Q: What does r2SCAN give for CdPbS2 (P3m1) (at 2 GPa) (remark: doubtful)?
A: The hole mass (harmonic mean over directions) is 0.661 m_e.